Computed values

## m-ZrO₂, substitutional Sr on the Zr site, charge -1, spin 1/2, about C1 symmetry, nucleus: Zr with 7 O at 2.03 to 2.32 Å, 3.92 Å from the atom with the most spin
r2SCAN on HSE06 geometries results
remark: this charge is never the stable one; the sign means little, as η is near 1
⁹¹Zr nuclear quadrupole coupling constant (NQCC): -21.5 MHz